r²SCAN+rVV10 predicts that the (0001) surface of LiBC (space group P63/mmc) (remark: may be polar) has a surface energy σ of 2.2 J/m^2.
r2SCAN predicts that the (013) surface of ScCuZn (space group Amm2) has a surface energy σ of 1.6 J/m^2.
r2SCAN gives the (211) surface of Cr3Si (space group Pm-3n) a surface energy σ of 2.3 J/m^2.
r2SCAN predicts that the (112) surface of K8Ag8Bi7RhCl40 (space group P-1) has a surface energy σ of 0.1 J/m^2.
r²SCAN+rVV10 predicts that the (110) surface of MgGa₂Te₂Se₂ (space group C2) has a surface energy σ of 0.6 J/m^2.
r²SCAN+rVV10 predicts that the (311) surface of Mg₂Ag₅Zn₅ (space group C2/m) has a surface energy σ of 1.1 J/m^2.
r2SCAN gives the (110) surface of Nd₂Co₃Al₉ (space group Cmcm) (without spin polarization) a surface energy σ of 1.6 J/m^2.
r2SCAN predicts that the (210) surface of ordered ZnSiSb₁.₅P₀.₅ (space group C2) (remark: may be polar) has a surface energy σ of 0.7 J/m^2.
PBEsol gives the (211) surface of BaPdBi (space group Pnma) a surface energy σ of 0.6 J/m^2.
r²SCAN+rVV10 gives the (112) surface of SnTe2 (space group I4/mcm) a surface energy σ of 0.3 J/m^2.
LDA predicts that the (001) surface of La₄PdCu₃ (space group Pm) has a surface energy σ of 1.1 J/m^2.
r²SCAN+rVV10 predicts that the (010) surface of ScZr2N3 (space group Immm) has a surface energy σ of 1.9 J/m^2.
PBEsol gives the (100) surface of Cu₈Mg₄Ge₄Te₁₅Cl (space group Cm) a surface energy σ of 0.3 J/m^2.
PBEsol predicts that the (111) surface of molybdenum borocarbide (Mo₂BC) (space group Cmcm) has a surface energy σ of 2.1 J/m^2.
r2SCAN gives the (010) surface of Pd6Se (space group Pnma) a surface energy σ of 1.0 J/m^2.
r²SCAN+U+rVV10 gives the (021) surface of La₄PtO₈ (space group C2/m) a surface energy σ of 1.2 J/m^2.
RPBE predicts that the (11-20) surface of PdAuSn₂ (space group P-3m1) has a surface energy σ of 0.6 J/m^2.
r2SCAN gives the (21-31) surface of Lu5Ga3 (space group P63/mcm) a surface energy σ of 1.4 J/m^2.
r2SCAN gives the (101) surface of Tb₂Ir₂Be (space group C2/c) a surface energy σ of 1.4 J/m^2.
r2SCAN gives the (11-24) surface of LaCuSi (space group P63/mmc) a surface energy σ of 1.2 J/m^2.
r2SCAN predicts that the (13-3) surface of Ti₅VC₃ (space group C2/m) has a surface energy σ of 2.1 J/m^2.
r2SCAN gives the (110) surface of ScCd₈Al₇Sb₈Te₈ (space group P1) a surface energy σ of 0.5 J/m^2.
r2SCAN predicts that the (101) surface of ZnGa2SiP4 (space group I-42m) has a surface energy σ of 1.2 J/m^2.
r2SCAN predicts that the (010) surface of InGa₇Al₂₄N₃₂ (space group Cm) has a surface energy σ of 2.4 J/m^2.
r2SCAN gives the (101) surface of CaSb₂S₂F₄ (space group I4/mmm) (remark: perhaps lowered by a distortion) a surface energy σ of 0.3 J/m^2.
r2SCAN predicts that the (110) surface of Zr₅Te₄ (space group I4/m) has a surface energy σ of 0.5 J/m^2.
r2SCAN predicts that the (021) surface of Ca₇AlRu₁₆O₄₈ (space group Cm) has a surface energy σ of 0.9 J/m^2.
r2SCAN gives the (110) surface of Nb₂Sn (space group I4/mmm) a surface energy σ of 1.7 J/m^2.
r2SCAN gives the (010) surface of Zr₄ON₃ (space group Cmmm) a surface energy σ of 1.6 J/m^2.
r2SCAN predicts that the (102) surface of Y₇RhV₈O₃₂ (space group I-4) (remark: may be polar) has a surface energy σ of 0.9 J/m^2.
r2SCAN predicts that the (112) surface of AlAsO4 (space group I-4) has a surface energy σ of 1.2 J/m^2.
r²SCAN+rVV10 gives the (101) surface of ZnGaAlS₄ (space group I-4) (remark: may be polar) a surface energy σ of 0.8 J/m^2.